DFT results

We ran HSE06-D3(BJ)//r2SCAN+rVV10 on the reaction O-La(iPrCp)2* + H2O + H2O → O-La(iPrCp)(OH)* + iPrCpH + H2O (co-reactant's ligand exchange; following O-H* + La(iPrCp)3 → O-La(iPrCp)2* + iPrCpH; the grafted La is bonded to two O and two OH of the surface) on α-cristobalite SiO2(101) slab with 4.9 single Si–OH groups per square nanometer of surface (simulation cell of area 1.63 nm²) and found that its lowest unoccupied level of the slab (after the step, with any gaseous product gone, relative to vacuum) is -1.23 eV.